Relaxed structures from a DFT study of O on Si's site at the single Shockley stacking fault (3,1) on (0001) in SiC (P63mc); 4H polytype

They can include metastable forms, forms that only their symmetry keeps from distorting, and reference structures, such as a clean host or a free molecule. Many lattices were held, and may come from another functional. Learned potentials proposed many of the starting structures, and made any amorphous part.

A periodic cell with the fault and a point defect at one site (144 C, 1 O and 143 Si atoms), relaxed in r2SCAN:
288
Lattice="9.2277 -5.3276 0 0 10.6552 0 -1.538 -0.8879 30.2142" pbc="T T T"
Si 7.688 -2.666 0.001
Si 3.074 -0.002 0
Si 6.15 -0.002 0.001
Si 9.226 -0.002 0.001
Si 1.536 2.662 0
Si 4.612 2.662 0.001
Si 7.688 2.662 0.001
Si 3.074 5.325 0.001
Si 6.15 5.326 0.001
Si 9.225 5.325 0
Si 1.536 7.989 0
Si 4.612 7.989 0.001
C 4.611 -2.666 1.894
C 7.687 -2.666 1.894
C -0.003 -0.002 1.894
C 3.073 -0.002 1.894
C 6.149 -0.002 1.894
C 1.535 2.662 1.894
C 4.611 2.662 1.894
C 7.687 2.662 1.894
C -0.002 5.325 1.894
C 3.074 5.325 1.894
C 6.149 5.326 1.894
C 1.535 7.989 1.894
Si 7.687 -4.442 2.517
Si 3.073 -1.778 2.516
Si 6.149 -1.778 2.517
Si 1.535 0.886 2.517
Si 4.611 0.886 2.516
Si 7.687 0.886 2.517
Si -0.003 3.549 2.517
Si 3.073 3.549 2.517
Si 6.149 3.55 2.517
Si 1.535 6.213 2.517
Si 4.611 6.213 2.517
Si -0.003 8.877 2.517
C 7.687 -4.442 4.404
C 3.073 -1.779 4.404
C 6.149 -1.778 4.404
C 1.535 0.885 4.404
C 4.611 0.885 4.404
C 7.687 0.886 4.404
C -0.003 3.549 4.404
C 3.073 3.549 4.404
C 6.149 3.549 4.404
C 1.535 6.213 4.404
C 4.611 6.213 4.404
C -0.003 8.877 4.404
Si 6.149 -3.554 5.034
Si 1.535 -0.891 5.034
Si 4.611 -0.891 5.034
Si 7.687 -0.89 5.034
Si -0.003 1.773 5.034
Si 3.073 1.773 5.034
Si 6.149 1.774 5.034
Si 1.535 4.437 5.034
Si 4.611 4.437 5.034
Si 7.687 4.437 5.034
Si -0.003 7.101 5.034
Si 3.073 7.101 5.034
C 6.149 -3.554 6.928
C 1.535 -0.891 6.927
C 4.611 -0.891 6.927
C 7.686 -0.891 6.927
C -0.003 1.773 6.927
C 3.073 1.773 6.927
C 6.149 1.773 6.927
C 1.535 4.437 6.927
C 4.611 4.437 6.927
C 7.687 4.437 6.927
C -0.003 7.101 6.928
C 3.073 7.1 6.927
Si 7.686 -4.442 7.55
Si 3.073 -1.779 7.55
Si 1.535 0.885 7.549
Si 4.612 0.885 7.549
Si -0.004 3.549 7.55
Si 3.073 3.55 7.549
Si -0.003 8.876 7.55
Si 6.149 -1.779 7.551
Si 7.687 0.885 7.551
Si 6.149 3.549 7.55
Si 1.535 6.213 7.551
Si 4.611 6.213 7.551
C 7.686 -4.442 9.437
C 3.073 -1.78 9.437
C 6.149 -1.779 9.439
C 1.536 0.886 9.436
C 4.612 0.885 9.435
C 7.687 0.885 9.438
C -0.004 3.55 9.437
C 6.149 3.549 9.438
C 3.073 3.551 9.435
C 1.535 6.213 9.439
C 4.611 6.213 9.438
C -0.003 8.876 9.437
Si 4.611 -2.667 10.069
Si 7.686 -2.667 10.068
Si -0.003 -0.003 10.065
Si 3.075 -0.003 10.063
Si 6.15 -0.003 10.068
Si 1.535 2.663 10.063
Si 4.61 2.661 10.065
Si 7.687 2.66 10.069
Si -0.003 5.325 10.069
Si 3.073 5.326 10.069
Si 6.148 5.325 10.068
Si 1.535 7.988 10.068
C 4.61 -2.666 11.964
C 7.686 -2.667 11.962
C -0.002 -0.002 11.957
C 3.077 -0.004 11.954
C 6.15 -0.003 11.963
C 1.536 2.665 11.954
C 4.608 2.659 11.957
C 7.686 2.66 11.963
C -0.002 5.324 11.964
C 3.073 5.326 11.963
C 6.147 5.325 11.963
C 1.534 7.989 11.962
Si 7.687 -4.444 12.583
Si 3.072 -1.777 12.583
Si 6.149 -1.779 12.588
Si 1.541 0.888 12.564
Si 4.612 0.885 12.583
Si 7.688 0.884 12.59
Si -0.002 3.547 12.583
Si 6.144 3.546 12.581
Si 3.073 3.55 12.583
Si 1.535 6.213 12.588
Si 4.61 6.214 12.59
Si -0.004 8.878 12.583
C 1.549 0.894 14.442
C 7.69 -4.445 14.472
C 3.069 -1.772 14.476
C 6.149 -1.78 14.477
C 4.614 0.884 14.471
C 7.69 0.881 14.48
C 0 3.543 14.476
C 6.139 3.543 14.464
C 3.073 3.553 14.471
C 1.534 6.214 14.477
C 4.609 6.218 14.48
C -0.004 8.881 14.472
Si 6.152 -3.556 15.104
Si 1.528 -0.866 15.067
Si 4.61 -0.889 15.1
Si 7.692 -0.901 15.104
Si 0.015 1.755 15.068
Si 3.082 1.779 15.094
Si 6.151 1.771 15.103
Si 1.536 4.436 15.101
Si 4.61 4.44 15.103
Si 7.683 4.435 15.096
Si -0.003 7.104 15.104
Si 3.067 7.11 15.104
C 7.519 4.34 16.929
C 6.152 -3.56 16.992
C 4.606 -0.892 16.989
C 7.713 -0.939 16.993
C 1.515 -0.76 16.955
C 0.101 1.69 16.956
C 6.152 1.749 16.992
C 3.103 1.791 16.985
C 1.531 4.434 16.989
C 4.592 4.451 16.992
C -0.006 7.106 16.992
C 3.044 7.148 16.993
O 0.262 0.15 17.392
Si 4.61 -2.661 17.625
Si 7.72 -2.745 17.633
Si 3.091 0.036 17.63
Si 6.159 -0.029 17.624
Si 1.577 2.658 17.63
Si 4.628 2.671 17.623
Si 7.688 2.654 17.632
Si 0.001 5.321 17.625
Si 3.056 5.347 17.624
Si 6.143 5.329 17.633
Si 1.484 8.056 17.633
C 4.614 -2.666 19.516
C 7.695 -2.677 19.517
C 3.079 0.003 19.516
C 6.153 -0.009 19.514
C 1.543 2.664 19.517
C 4.614 2.663 19.516
C 7.683 2.654 19.518
C -0.001 5.327 19.516
C 3.069 5.331 19.514
C 6.14 5.325 19.519
C 1.531 8.001 19.517
C -0.004 -0.003 19.723
Si 6.152 -3.559 20.149
Si 4.615 -0.891 20.146
Si 7.691 -0.895 20.142
Si 6.149 1.769 20.146
Si 1.536 4.441 20.147
Si 4.608 4.439 20.146
Si 7.679 4.433 20.13
Si -0.005 7.106 20.149
Si 3.072 7.106 20.142
Si 1.544 -0.887 20.155
Si 0.004 1.779 20.155
Si 3.077 1.776 20.152
C 6.151 -3.554 22.041
C 4.614 -0.89 22.039
C 7.689 -0.89 22.036
C 3.075 1.774 22.043
C 6.148 1.771 22.039
C 1.537 4.439 22.039
C 4.608 4.437 22.039
C 7.678 4.432 22.046
C -0.001 7.103 22.041
C 3.074 7.102 22.036
C 1.549 -0.894 22.056
C 0.002 1.787 22.056
Si 4.612 -2.666 22.663
Si 7.688 -2.663 22.668
Si -0.003 -0.003 22.653
Si 3.079 -0.002 22.67
Si 6.151 -0.003 22.663
Si 1.539 2.666 22.67
Si 4.613 2.662 22.665
Si 7.685 2.66 22.664
Si -0.002 5.326 22.663
Si 3.074 5.327 22.663
Si 6.147 5.324 22.665
Si 1.539 7.988 22.668
C -0.002 -0.002 24.548
C 4.612 -2.665 24.55
C 7.687 -2.665 24.554
C 3.077 -0.001 24.555
C 6.151 -0.002 24.551
C 1.539 2.664 24.555
C 4.613 2.663 24.552
C 7.688 2.66 24.552
C -0.002 5.325 24.55
C 3.074 5.326 24.551
C 6.149 5.326 24.552
C 1.537 7.988 24.554
Si 7.689 -4.442 25.18
Si 3.074 -1.778 25.182
Si 6.149 -1.778 25.182
Si 1.535 0.886 25.181
Si 4.614 0.887 25.183
Si 7.688 0.885 25.182
Si -0.002 3.55 25.182
Si 3.076 3.551 25.183
Si 6.151 3.55 25.182
Si 1.536 6.213 25.182
Si 4.612 6.214 25.182
Si -0.002 8.879 25.18
C 7.688 -4.442 27.074
C 3.074 -1.778 27.075
C 6.149 -1.778 27.076
C 1.536 0.886 27.075
C 4.613 0.886 27.076
C 7.688 0.885 27.075
C -0.002 3.55 27.075
C 6.15 3.55 27.075
C 3.075 3.55 27.076
C 1.536 6.213 27.076
C 4.612 6.214 27.075
C -0.002 8.877 27.074
Si 4.612 -2.666 27.698
Si 7.688 -2.666 27.697
Si -0.002 -0.002 27.697
Si 3.074 -0.002 27.697
Si 6.15 -0.002 27.698
Si 1.536 2.662 27.697
Si 4.613 2.662 27.698
Si 7.688 2.662 27.697
Si -0.002 5.325 27.698
Si 3.074 5.326 27.698
Si 6.15 5.326 27.697
Si 1.536 7.989 27.697
C 4.612 -2.666 29.585
C 7.688 -2.666 29.585
C -0.002 -0.002 29.585
C 3.074 -0.002 29.585
C 6.15 -0.002 29.585
C 1.536 2.662 29.585
C 4.612 2.662 29.585
C 7.688 2.662 29.585
C -0.002 5.325 29.585
C 3.074 5.326 29.585
C 6.15 5.326 29.585
C 1.536 7.989 29.585

A periodic cell with the fault and a point defect at one site (144 C, 1 O and 143 Si atoms), relaxed in r2SCAN:
288
Lattice="9.2277 -5.3276 0 0 10.6552 0 -1.538 -0.8879 30.2142" pbc="T T T"
Si 4.621 -2.668 -0.002
Si 7.697 -2.668 -0.001
Si 0.007 -0.004 -0.001
Si 3.083 -0.004 -0.001
Si 6.159 -0.005 -0.002
Si 1.545 2.659 -0.001
Si 4.621 2.66 -0.001
Si 7.697 2.659 -0.001
Si 0.007 5.323 -0.001
Si 3.083 5.323 -0.002
Si 6.159 5.323 -0.001
Si 1.545 7.987 -0.001
C 4.616 -2.666 1.893
C 7.692 -2.666 1.893
C 0.002 -0.002 1.893
C 3.078 -0.002 1.893
C 6.154 -0.002 1.892
C 1.54 2.662 1.893
C 4.616 2.662 1.893
C 7.692 2.662 1.893
C 0.002 5.326 1.893
C 3.078 5.326 1.893
C 6.154 5.326 1.893
C 1.54 7.99 1.893
Si 7.691 -4.441 2.518
Si 3.077 -1.777 2.517
Si 6.153 -1.777 2.517
Si 1.54 0.887 2.518
Si 4.615 0.887 2.517
Si 7.691 0.886 2.517
Si 0.001 3.55 2.518
Si 3.078 3.551 2.517
Si 6.153 3.551 2.518
Si 1.539 6.214 2.517
Si 4.615 6.214 2.517
Si 0.002 8.878 2.517
C 7.687 -4.438 4.406
C 3.073 -1.775 4.405
C 6.149 -1.775 4.405
C 1.535 0.889 4.405
C 4.611 0.889 4.405
C 7.687 0.889 4.405
C -0.003 3.553 4.406
C 3.073 3.553 4.405
C 6.149 3.553 4.406
C 1.535 6.217 4.405
C 4.611 6.217 4.405
C -0.003 8.88 4.405
Si 6.148 -3.55 5.037
Si 1.534 -0.886 5.037
Si 4.61 -0.887 5.037
Si 7.686 -0.887 5.037
Si -0.004 1.777 5.037
Si 3.072 1.777 5.037
Si 6.148 1.777 5.037
Si 1.534 4.441 5.037
Si 4.61 4.442 5.037
Si 7.686 4.441 5.037
Si -0.004 7.105 5.037
Si 3.072 7.105 5.037
C 6.144 -3.548 6.932
C 1.53 -0.884 6.931
C 4.605 -0.884 6.931
C 7.681 -0.884 6.932
C -0.008 1.78 6.931
C 3.067 1.78 6.931
C 6.143 1.78 6.931
C 1.529 4.444 6.931
C 4.605 4.444 6.932
C 7.682 4.443 6.931
C -0.008 7.107 6.931
C 3.068 7.108 6.931
Si 7.681 -4.436 7.555
Si 3.067 -1.772 7.557
Si 6.142 -1.772 7.557
Si 1.529 0.892 7.556
Si 4.604 0.892 7.556
Si 7.68 0.892 7.555
Si -0.009 3.556 7.555
Si 3.066 3.556 7.555
Si 6.143 3.556 7.555
Si 1.529 6.221 7.556
Si 4.605 6.221 7.557
Si -0.009 8.884 7.556
C 7.677 -4.433 9.443
C 3.061 -1.768 9.445
C 6.136 -1.769 9.446
C 1.525 0.894 9.444
C 4.6 0.893 9.444
C 7.676 0.896 9.442
C -0.013 3.559 9.443
C 3.062 3.559 9.442
C 6.139 3.559 9.443
C 1.526 6.224 9.444
C 4.6 6.225 9.446
C -0.012 8.886 9.444
Si 4.596 -2.654 10.082
Si 7.674 -2.656 10.074
Si -0.014 0.007 10.075
Si 3.061 0.006 10.078
Si 6.138 0.008 10.075
Si 1.524 2.669 10.075
Si 4.599 2.67 10.072
Si 7.677 2.672 10.075
Si -0.013 5.336 10.072
Si 3.062 5.334 10.075
Si 6.137 5.336 10.074
Si 1.524 8 10.078
C 7.669 -2.653 11.965
C 4.587 -2.649 11.983
C -0.018 0.01 11.97
C 3.056 0.009 11.975
C 6.135 0.011 11.969
C 1.52 2.67 11.969
C 4.594 2.67 11.963
C 7.674 2.675 11.969
C -0.016 5.341 11.963
C 3.058 5.336 11.969
C 6.132 5.339 11.965
C 1.52 8.003 11.975
Si 7.67 -4.429 12.589
Si 3.045 -1.759 12.617
Si 6.132 -1.764 12.595
Si 1.518 0.895 12.6
Si 4.596 0.897 12.593
Si 7.674 0.9 12.592
Si -0.019 3.565 12.583
Si 3.058 3.559 12.592
Si 6.13 3.561 12.584
Si 1.521 6.225 12.593
Si 4.593 6.226 12.596
Si -0.017 8.892 12.6
C 7.668 -4.427 14.472
C 6.128 -1.763 14.483
C 3.029 -1.749 14.528
C 1.514 0.9 14.493
C 4.595 0.896 14.48
C 7.673 0.901 14.48
C -0.021 3.573 14.464
C 3.056 3.558 14.48
C 6.122 3.559 14.464
C 1.521 6.227 14.48
C 4.591 6.229 14.483
C -0.023 8.893 14.493
Si 6.132 -3.541 15.104
Si 4.59 -0.875 15.116
Si 7.671 -0.876 15.104
Si -0.025 1.787 15.098
Si 3.06 1.783 15.11
Si 6.134 1.786 15.103
Si 1.52 4.449 15.103
Si 4.594 4.449 15.104
Si 7.667 4.455 15.098
Si -0.015 7.113 15.11
Si 3.052 7.117 15.116
Si 1.47 -0.849 15.169
C -0.007 1.979 16.922
C 7.511 4.344 16.922
C 6.134 -3.542 16.99
C 4.596 -0.885 17.002
C 7.671 -0.874 16.99
C 3.074 1.779 16.998
C 6.135 1.767 16.99
C 4.592 4.448 16.991
C 1.537 4.459 16.99
C -0.005 7.103 16.998
C 3.063 7.117 17.002
C 1.509 -0.872 17.13
Si 4.605 -2.659 17.627
Si 7.673 -2.666 17.617
Si 6.14 0.001 17.625
Si 1.545 2.673 17.617
Si 4.613 2.671 17.62
Si 7.685 2.653 17.617
Si -0.007 5.324 17.62
Si 3.069 5.337 17.625
Si 6.145 5.343 17.617
Si 3.085 0.021 17.661
Si 1.524 7.972 17.661
O 0.271 -0.157 17.839
C 0.109 -0.063 19.445
C 4.629 -2.673 19.52
C 7.708 -2.681 19.505
C 3.115 -0.005 19.539
C 6.173 -0.013 19.517
C 7.706 2.639 19.504
C 1.568 2.662 19.505
C 4.634 2.655 19.514
C 0.017 5.314 19.514
C 3.097 5.316 19.517
C 6.176 5.321 19.505
C 1.561 7.96 19.539
Si 6.172 -3.564 20.139
Si 7.712 -0.903 20.139
Si 0.037 1.756 20.078
Si 3.099 1.772 20.15
Si 6.169 1.764 20.142
Si 1.557 4.431 20.142
Si 4.638 4.428 20.139
Si 7.725 4.417 20.078
Si 0.015 7.085 20.15
Si 1.605 -0.927 20.162
Si 4.645 -0.899 20.153
Si 3.101 7.082 20.154
C 6.171 -3.563 22.03
C 1.566 -0.905 22.043
C 4.638 -0.901 22.043
C 7.712 -0.903 22.033
C 0.024 1.748 21.995
C 3.099 1.766 22.039
C 6.173 1.764 22.034
C 1.558 4.427 22.034
C 4.638 4.428 22.032
C 7.726 4.433 21.996
C 0.019 7.089 22.039
C 3.099 7.088 22.043
Si 7.714 -2.683 22.643
Si 0.024 -0.014 22.646
Si 1.555 2.648 22.647
Si 7.712 2.656 22.647
Si 6.18 5.316 22.643
Si 4.636 -2.677 22.663
Si 3.102 -0.01 22.664
Si 6.176 -0.012 22.661
Si 4.636 2.654 22.66
Si 0.02 5.313 22.66
Si 3.098 5.312 22.661
Si 1.56 7.973 22.665
C 4.633 -2.675 24.548
C 7.711 -2.677 24.536
C 0.018 -0.011 24.537
C 3.095 -0.01 24.549
C 6.172 -0.01 24.547
C 1.552 2.651 24.538
C 4.632 2.654 24.546
C 7.707 2.658 24.538
C 0.018 5.317 24.546
C 3.094 5.315 24.547
C 6.174 5.315 24.536
C 1.556 7.98 24.549
Si 7.708 -4.451 25.171
Si 3.094 -1.787 25.178
Si 6.172 -1.787 25.173
Si 1.554 0.878 25.174
Si 4.632 0.878 25.178
Si 7.708 0.881 25.174
Si 0.016 3.541 25.174
Si 3.091 3.54 25.174
Si 6.169 3.543 25.174
Si 1.556 6.204 25.178
Si 4.634 6.203 25.173
Si 0.017 8.871 25.174
C 7.703 -4.448 27.067
C 3.089 -1.784 27.071
C 6.167 -1.784 27.068
C 1.55 0.88 27.068
C 4.627 0.88 27.071
C 7.703 0.882 27.068
C 0.013 3.543 27.068
C 3.087 3.542 27.068
C 6.165 3.544 27.068
C 1.551 6.207 27.071
C 4.628 6.206 27.068
C 0.013 8.872 27.068
Si 4.628 -2.672 27.693
Si 7.703 -2.672 27.693
Si 0.012 -0.007 27.693
Si 3.088 -0.007 27.694
Si 6.165 -0.007 27.693
Si 1.549 2.656 27.694
Si 4.626 2.656 27.693
Si 7.702 2.657 27.694
Si 0.012 5.32 27.693
Si 3.089 5.319 27.693
Si 6.165 5.32 27.693
Si 1.55 7.984 27.694
C 4.622 -2.669 29.581
C 7.698 -2.669 29.581
C 0.008 -0.005 29.581
C 3.083 -0.005 29.582
C 6.16 -0.005 29.581
C 1.545 2.659 29.581
C 4.622 2.659 29.581
C 7.697 2.659 29.581
C 0.008 5.322 29.581
C 3.084 5.322 29.581
C 6.16 5.323 29.581
C 1.545 7.987 29.582

A periodic cell with the fault and a point defect at one site (144 C, 1 O and 143 Si atoms), relaxed in r2SCAN:
288
Lattice="9.2277 -5.3276 0 0 10.6552 0 -1.538 -0.8879 30.2142" pbc="T T T"
Si 7.69 -2.666 0.001
Si 3.076 -0.002 0
Si 6.152 -0.002 0.001
Si 1.538 2.662 0
Si 4.614 2.662 0.001
Si 7.69 2.662 0.001
Si 0 5.325 0.001
Si 3.076 5.325 0.001
Si 6.152 5.326 0.001
Si 1.538 7.989 0.001
Si 4.614 7.989 0.001
Si 0 10.653 0
C 4.614 -2.666 1.894
C 7.69 -2.666 1.894
C 0.001 -0.002 1.894
C 3.077 -0.002 1.894
C 6.153 -0.002 1.894
C 1.539 2.662 1.894
C 4.615 2.662 1.894
C 7.691 2.662 1.894
C 0.001 5.325 1.894
C 3.077 5.325 1.894
C 6.152 5.326 1.894
C 1.539 7.989 1.894
Si 7.69 -4.442 2.516
Si 3.077 -1.778 2.517
Si 6.152 -1.778 2.517
Si 1.539 0.886 2.516
Si 4.615 0.886 2.517
Si 7.69 0.886 2.517
Si 0.001 3.549 2.516
Si 3.077 3.55 2.517
Si 6.152 3.55 2.517
Si 1.539 6.213 2.517
Si 4.614 6.213 2.517
Si 0.001 8.877 2.517
C 7.69 -4.442 4.404
C 3.077 -1.778 4.404
C 6.152 -1.778 4.404
C 1.539 0.886 4.404
C 4.614 0.886 4.404
C 7.69 0.886 4.404
C 0.001 3.55 4.404
C 3.076 3.55 4.404
C 6.152 3.55 4.404
C 1.539 6.213 4.404
C 4.614 6.213 4.404
C 0 8.877 4.404
Si 6.152 -3.554 5.034
Si 1.539 -0.89 5.034
Si 4.615 -0.89 5.034
Si 7.69 -0.89 5.033
Si 0 1.774 5.034
Si 3.076 1.774 5.034
Si 6.152 1.774 5.034
Si 1.538 4.437 5.034
Si 4.614 4.438 5.034
Si 7.69 4.438 5.034
Si 0 7.101 5.034
Si 3.077 7.102 5.034
C 6.152 -3.554 6.928
C 1.539 -0.89 6.927
C 4.615 -0.889 6.927
C 7.69 -0.89 6.927
C 0 1.774 6.927
C 3.076 1.774 6.927
C 6.152 1.774 6.927
C 1.538 4.437 6.927
C 4.614 4.438 6.927
C 7.69 4.438 6.927
C 0 7.102 6.927
C 3.076 7.102 6.927
Si 7.69 -4.441 7.55
Si 3.077 -1.777 7.549
Si 1.538 0.886 7.55
Si 7.69 0.886 7.549
Si 6.151 3.55 7.549
Si 1.539 6.213 7.549
Si 0 8.878 7.549
Si 6.152 -1.778 7.55
Si 4.614 0.887 7.55
Si 0 3.55 7.55
Si 3.076 3.55 7.55
Si 4.614 6.214 7.55
C 7.69 -4.44 9.437
C 3.077 -1.776 9.437
C 6.152 -1.777 9.438
C 1.539 0.888 9.437
C 4.614 0.887 9.438
C 7.689 0.886 9.435
C 0 3.551 9.438
C 3.077 3.551 9.438
C 6.151 3.551 9.437
C 1.54 6.214 9.435
C 4.614 6.215 9.438
C 0 8.878 9.436
Si 4.614 -2.665 10.069
Si 7.69 -2.664 10.068
Si 0 0 10.064
Si 3.076 -0.001 10.067
Si 6.151 -0.001 10.068
Si 1.539 2.663 10.068
Si 4.614 2.663 10.069
Si 7.688 2.662 10.062
Si 0 5.328 10.065
Si 3.077 5.326 10.068
Si 6.152 5.327 10.067
Si 1.54 7.989 10.063
C 4.614 -2.664 11.964
C 7.689 -2.663 11.962
C 0 -0.001 11.957
C 3.076 0 11.962
C 6.151 -0.001 11.963
C 1.539 2.665 11.962
C 4.615 2.664 11.964
C 7.687 2.661 11.953
C 0 5.331 11.957
C 3.078 5.326 11.963
C 6.153 5.328 11.962
C 1.541 7.989 11.953
Si 7.691 -4.439 12.583
Si 3.074 -1.776 12.582
Si 6.151 -1.776 12.589
Si 1.537 0.889 12.582
Si 4.614 0.888 12.588
Si 7.689 0.887 12.583
Si 0 3.557 12.581
Si 3.078 3.552 12.59
Si 6.154 3.551 12.582
Si 1.539 6.215 12.583
Si 4.615 6.215 12.588
Si 0 8.873 12.564
C 0 8.863 14.441
C 7.694 -4.441 14.471
C 3.069 -1.775 14.475
C 6.146 -1.776 14.48
C 1.534 0.887 14.471
C 4.613 0.889 14.477
C 7.687 0.886 14.471
C 0 3.563 14.464
C 3.082 3.552 14.48
C 6.159 3.552 14.475
C 1.541 6.214 14.471
C 4.616 6.216 14.477
Si 6.155 -3.553 15.103
Si 1.514 -0.893 15.067
Si 4.603 -0.887 15.104
Si 7.687 -0.889 15.103
Si 0 1.781 15.097
Si 3.073 1.775 15.103
Si 6.153 1.776 15.1
Si 1.542 4.439 15.103
Si 4.626 4.441 15.104
Si 7.714 4.434 15.067
Si 0 7.093 15.093
Si 3.075 7.103 15.1
C 0 1.97 16.929
C 6.159 -3.55 16.992
C 1.415 -0.935 16.955
C 4.56 -0.885 16.992
C 7.668 -0.878 16.991
C 3.069 1.778 16.991
C 6.154 1.783 16.988
C 1.56 4.45 16.991
C 4.669 4.442 16.993
C 7.815 4.393 16.955
C 0 7.07 16.984
C 3.075 7.11 16.989
O -0.002 -0.303 17.389
Si 4.609 -2.664 17.624
Si 7.683 -2.66 17.632
Si 2.992 0.012 17.633
Si 6.125 0.006 17.623
Si 7.715 2.631 17.63
Si 1.545 2.668 17.632
Si 4.62 2.663 17.624
Si 0 5.31 17.622
Si 3.104 5.333 17.623
Si 6.236 5.34 17.633
Si 1.514 7.958 17.63
C 4.615 -2.665 19.515
C 7.686 -2.655 19.518
C 3.063 -0.001 19.517
C 6.144 0.001 19.514
C 1.543 2.673 19.518
C 4.613 2.662 19.515
C 7.692 2.657 19.516
C 0 5.326 19.516
C 3.084 5.329 19.514
C 6.165 5.327 19.517
C 1.536 7.985 19.516
C 0 0.003 19.724
Si 6.157 -3.551 20.149
Si 4.609 -0.888 20.142
Si 7.687 -0.885 20.146
Si 0 1.786 20.13
Si 3.071 1.777 20.149
Si 6.15 1.774 20.147
Si 1.542 4.443 20.146
Si 4.62 4.44 20.142
Si 3.079 7.102 20.147
Si 1.539 -0.895 20.155
Si 7.689 4.432 20.155
Si 0.001 7.1 20.152
C 6.153 -3.553 22.041
C 4.614 -0.889 22.036
C 7.689 -0.885 22.039
C 0.001 1.788 22.046
C 3.076 1.775 22.041
C 6.151 1.774 22.039
C 1.54 4.443 22.039
C 4.615 4.439 22.036
C 0 7.103 22.043
C 3.078 7.101 22.039
C 1.548 -0.898 22.056
C 7.681 4.43 22.056
Si 4.614 -2.664 22.663
Si 7.69 -2.661 22.665
Si 0.001 0.001 22.653
Si 3.079 -0.002 22.668
Si 6.151 -0.001 22.663
Si 1.538 2.667 22.665
Si 4.614 2.663 22.663
Si 7.688 2.659 22.67
Si 0.001 5.327 22.665
Si 3.078 5.327 22.663
Si 6.15 5.326 22.668
Si 1.541 7.987 22.67
C 0.001 -0.001 24.548
C 4.614 -2.664 24.551
C 7.689 -2.664 24.552
C 3.078 0 24.554
C 6.152 -0.001 24.551
C 1.54 2.664 24.552
C 4.615 2.663 24.551
C 7.69 2.66 24.555
C 0.001 5.325 24.552
C 3.077 5.326 24.551
C 6.151 5.327 24.554
C 1.539 7.988 24.555
Si 7.692 -4.441 25.18
Si 3.076 -1.777 25.182
Si 6.152 -1.777 25.182
Si 1.537 0.887 25.18
Si 4.615 0.888 25.182
Si 7.69 0.885 25.183
Si 0.001 3.55 25.182
Si 3.077 3.551 25.182
Si 6.153 3.551 25.183
Si 1.539 6.213 25.183
Si 4.614 6.215 25.183
Si 0 8.879 25.18
C 7.69 -4.441 27.074
C 3.076 -1.777 27.076
C 6.152 -1.777 27.076
C 1.538 0.886 27.074
C 4.615 0.887 27.076
C 7.69 0.886 27.076
C 0.001 3.55 27.075
C 3.077 3.55 27.075
C 6.152 3.55 27.076
C 1.538 6.213 27.076
C 4.614 6.214 27.076
C 0.001 8.878 27.075
Si 4.614 -2.665 27.698
Si 7.69 -2.666 27.697
Si 0 -0.002 27.697
Si 3.076 -0.001 27.697
Si 6.152 -0.002 27.699
Si 1.539 2.662 27.697
Si 4.614 2.662 27.698
Si 7.691 2.662 27.698
Si 0 5.325 27.699
Si 3.076 5.326 27.698
Si 6.153 5.326 27.697
Si 1.538 7.99 27.698
C 4.614 -2.666 29.585
C 7.69 -2.666 29.585
C 0 -0.002 29.585
C 3.077 -0.002 29.585
C 6.152 -0.002 29.586
C 1.539 2.662 29.585
C 4.614 2.662 29.585
C 7.69 2.662 29.585
C 0.001 5.326 29.586
C 3.076 5.326 29.585
C 6.152 5.326 29.585
C 1.538 7.989 29.585
